Calculated properties

The recoil ejection of SiO from the surface of β-Si3N4(10-10), initially bare, with 2 N replaced by 3 O at 3.0 per nm² (single trajectory, E_recoil = 20.83 eV, SiO with its bridging ligands kicked collectively along the outward normal, 1 Si–N + 2 Si–O + 1 O–Si bonds to the surface, Si depth 1.04 Å below the top atom, cell area 1.32 nm², 0 K) was studied in r²SCAN molecular dynamics, where its SiO displacement along the outward normal at t = 83.52 fs equals 3.53 Å and its SiO displacement along the outward normal at t = 108.26 fs equals 4.01 Å.